DFT results

Q: What does r2SCAN on HSE06 geometries give for Cd on the Si site in alpha-quartz silicon dioxide [P3₂21, trigonal] (charge -1, spin 1/2, about C1 symmetry, nucleus: Cd with 4 O at 2.03 to 2.40 Å, part of the defect, 2.4 Å from the atom with the most spin) (remark: the isotropic part lacks core polarization)?
A: The A_iso(¹¹¹Cd) is 49.0 MHz and the anisotropic ¹¹¹Cd hyperfine coupling constant b (A∥ = a + 2b) is 3.11 MHz.